First-principles data

crystal & symmetry & method & result \\
\hline
MoTe4W & #187 & rev-vdW-DF2 & theoretical band-gap energy 0.69 eV \\
KLa2RbTe4 & #12 & MACE-MPA-0 (machine-learned potential) & cell volume per atom 41.0 Å³/atom \\